Crystal	Symmetry	Case	Method	Remark	Average electron effective mass [m0]
Ga₂GeTe	#122	-	r2SCAN+rVV10	-	0.06
BiRbSiS₄	#14	-	r2SCAN, without spin-orbit coupling, over all directions	-	0.75
TlAsO₂	#9	-	r2SCAN, over all directions	-	0.53
GaGd₃O₆	#36	carriers: electrons	HSE06 with spin-orbit coupling where it matters, over all directions	without spin-orbit coupling	0.47
Ga₆Ba₂O₁₁	#58	-	r2SCAN meta-GGA	-	0.35
Al₈AuAg₇O₁₆	#187	carriers: electrons	HSE06 with spin-orbit coupling where it matters, over all directions	-	0.62
InZn₂AgTe₄	#121	-	r2SCAN+rVV10, without spin-orbit coupling, over all directions	-	0.10
hexagonal GaYO₃	#185	-	HSE06 with spin-orbit coupling where it matters, over all directions	-	0.41